First-principles data

At the Meep, on r2SCAN with the gap of HSE06 level, MnVO4 (space group Imma) shows an extinction ratio of the wire grid at 248 nm of 26.3 dB and a wire grid polarizer transmission (248 nm) of 46 %. At the Meep, on r2SCAN level, MgPt3Ga3 (space group R-3) shows an extinction ratio of the wire grid at 248 nm of 24.8 dB and a wire grid polarizer transmission (248 nm) of 45 %. According to Meep, on r2SCAN+U with the gap of HSE06, MgMo2O4 (magnesium molybdenum oxide) (space group #227) has an extinction ratio of the wire grid at 248 nm of 6.7 dB and a wire grid polarizer transmission (248 nm) of 77 %. According to Meep, on r2SCAN, Fe4GeAs3 (space group #146) has an extinction ratio of the wire grid at 248 nm of 30.1 dB and a wire grid polarizer transmission (248 nm) of 49 %. At the Meep, on r2SCAN level, intermetallic CoSn (space group #191) shows an extinction ratio of the wire grid at 248 nm of 32.1 dB and a wire grid polarizer transmission (248 nm) of 47 %. According to Meep, on r2SCAN, La5B2O2N4 (space group #12) has an extinction ratio of the wire grid at 248 nm of 21.1 dB and a wire grid polarizer transmission (248 nm) of 52 %. At the Meep, on r2SCAN level, Fe5Si3 (space group P63/mcm) shows an extinction ratio of the wire grid at 248 nm of 40.0 dB and a wire grid polarizer transmission (248 nm) of 43 %. At the Meep, on r2SCAN level, intermetallic Cr8Tc (space group #139) shows an extinction ratio of the wire grid at 248 nm of 29.9 dB and a wire grid polarizer transmission (248 nm) of 60 %.